compound & space group & system & method & remark & result \\
\hline
CuGaOS & P21/c & Ga vacancy, in the growth that favours it most & r2SCAN with HSE06 band edges & further charges may be stable & formation energy at the VBM for charge state -2 4.08 eV; formation energy at the VBM for charge state -3 4.77 eV \\
ZnCd2MgTe4 & I-4, no. 82 & Cd-on-Zn antisite, in the growth that favours it most & r2SCAN+rVV10 with HSE06 band edges & - & formation energy at the VBM for charge state 0 0.01 eV \\
columbite-type magnesium metavanadate & Pbcn, no. 60 & Mg self-interstitial, in the growth that favours it most & r2SCAN with HSE06 band edges & further charges may be stable & formation energy at the VBM for charge state +2 -2.38 eV; formation energy at the VBM for charge state +1 0.07 eV \\
CdMgSi2P4 & I-4, no. 82 & vacancy on the Si sublattice, site 2d at 0 0.5 0.75, in the growth that favours it most & r2SCAN with HSE06 band edges & further charges may be stable & formation energy at the VBM for charge state +2 0.69 eV; formation energy at the VBM for charge state +1 1.53 eV; formation energy at the VBM for charge state 0 2.46 eV; formation energy at the VBM for charge state -1 4.48 eV; formation energy at the VBM for charge state -2 6.70 eV; formation energy at the VBM for charge state -3 8.51 eV \\
Al2Sr3P4 & C2/c, no. 15 & Al-on-P antisite, site 8f at 0.12 0.32 0.02, in the growth that favours it most & r2SCAN with HSE06 band edges & - & formation energy at the VBM for charge state +4 -0.17 eV; formation energy at the VBM for charge state +3 1.07 eV; formation energy at the VBM for charge state +1 1.62 eV; formation energy at the VBM for charge state 0 2.22 eV; formation energy at the VBM for charge state -1 3.29 eV; formation energy at the VBM for charge state -2 5.07 eV \\
Sr2CuO2Br & R-3m & Br vacancy, in the growth that favours it most & r2SCAN with HSE06 band edges & - & formation energy at the VBM for charge state +1 -0.10 eV; formation energy at the VBM for charge state 0 2.63 eV \\
Be2Na4K2O5 & P4_2/mnm, no. 136 & substitutional Ba on the K site, in the growth that favours it most & r2SCAN with HSE06 band edges & further charges may be stable & formation energy at the VBM for charge state +1 -2.39 eV; formation energy at the VBM for charge state 0 1.61 eV \\
Dy3AgGeS7 & P63 & Dy on Ge's site, in the growth that favours it most & r2SCAN with HSE06 band edges & further charges may be stable & formation energy at the VBM for charge state +3 3.36 eV; formation energy at the VBM for charge state +2 3.00 eV; formation energy at the VBM for charge state +1 2.73 eV; formation energy at the VBM for charge state -1 3.46 eV \\